First-principles data

| crystal | theory | remark | result |
|---|---|---|---|
| a-(Ta2O5)0.55(Nb2O5)0.153(Bi2O3)0.099(GeO2)0.198 | r2SCAN+rVV10 | a learned potential made the glass | density 6.69 g/cm³ |
| amorphous Fe74B16Mo10 | r2SCAN | a learned potential made the glass | density 7.759 g/cm³; mean coordination 12.39; mean bond length 2.532 Å; formation energy 0.105 eV/atom |
| a-(Ta2O5)0.389(GeO2)0.458(TiO2)0.153 | r2SCAN+rVV10 | a learned potential made the glass | density 6.043 g/cm³; Young's modulus 88.958 GPa; mean coordination of the cations 5.131; mean bond length 1.890 Å; formation energy -2.646 eV/atom |
| a-(In2O3)0.333(GeO2)0.4(SiO2)0.267 | r2SCAN+rVV10 | a learned potential made the glass | density 5.23 g/cm³ |